DFT results

Calculations on the hexagonal NbS(11-20) surface (space group P-6m2) (slab thickness = 9.8 Å) with r²SCAN yield an E_surf of 1.33 J/m². Calculations on the cubic HfOS(001) surface (space group P213) (slab thickness = 5.6 Å) with MACE-MPA-0 (machine-learned potential) yield an E_surf of 1.23 J/m². With PBEsol, we obtain for the monoclinic IrSi2Ti(001) surface (space group P21/m) (slab thickness = 12.0 Å) an E_surf of 2.11 J/m². Calculations on the trigonal Al2InP3(11-20) surface (space group P3m1) (slab thickness = 4.0 Å) with PBE yield an E_surf of 0.59 J/m². With SevenNet-l3i5 (machine-learned potential), we obtain for the rock salt BaO(001) surface (slab thickness = 8.2 Å) an E_surf of 0.34 J/m². With PET-OMat-S (machine-learned potential), we obtain for the monoclinic S2Se3TeZn6(100) surface (space group C2) (slab thickness = 17.9 Å) an E_surf of 0.35 J/m². With PBE, we obtain for the monoclinic Bi4Ni3(001) surface (space group C2/m) (slab thickness = 5.5 Å) an E_surf of 0.20 J/m². With PBEsol, we obtain for the tetragonal GaMgN(100) surface (space group P4/nmm) (slab thickness = 7.9 Å) an E_surf of 1.51 J/m². With PBEsol, we obtain for the rhombohedral ordered Ba0.2Sr0.8(10-11) surface (space group R-3m) (slab thickness = 10.9 Å) an E_surf of 0.44 J/m². Calculations on the monoclinic AlAs6In5(010) surface (space group Cm) (slab thickness = 12.8 Å) with PBE (remark: doubtful: it includes the strain energy of another functional's geometry) yield an E_surf of 0.49 J/m². Calculations on the monoclinic ordered PtGe0.5Si0.5(010) surface (space group P21/m) (slab thickness = 3.6 Å) with PBEsol yield an E_surf of 1.16 J/m². With PBEsol, we obtain for the (11-20) surface of Hg3SeTe2 (space group P3m1) (4.5 Å film) an E_surf of 0.13 J/m².